Simulation summary

Ti4ZnInN2 in P-6m2, S substituting for N, 1 in 8
functional: SevenNet-l3i5 (machine-learned potential)
substitution energy: 1.23 eV